{"compound": "Cl-terminated Si(100)-(2×1) (one Cl per dimer atom)", "system": "S atom (in Cl2S, which has no bond to the surface; bonded to 2 Cl) of reacted SOCl2 (split into Cl2S (with no bond to the surface) and O (on Si)), coverage = 0.85/nm2", "method": "r²SCAN+rVV10", "remark": "other products may be lower", "bond distance R(S–Cl) [Å]": 2.02, "height above the topmost non-hydrogen atom of the adsorbate-free surface [Å]": 1.9}